DFT results

Al4TaTi (Amm2), neutral H interstitial defect (H(i)), 36-atom cell | r2SCAN meta-GGA | D(E) averaged from about 0.4 eV below to about 0.4 eV above E_F: 0.407 states/eV per atom
orthorhombic platinum silicide (Pnma), Ga-for-Si substitution (Ga(Si)), 1 in 16 | DFT (PBE) | D(E) averaged from about 0.4 eV below to about 0.4 eV above E_F: 0.241 states/eV per atom
MoN3Nb2 (Cmcm) | DFT (PBE) | D(E) averaged from about 0.4 eV below to about 0.4 eV above E_F: 0.319 states/eV per atom
AsNbSi (P4/nmm), Zr-for-Nb substitution (Zr(Nb)), 1 in 8 | r2SCAN meta-GGA | D(E) averaged from about 0.4 eV below to about 0.4 eV above E_F: 0.232 states/eV per atom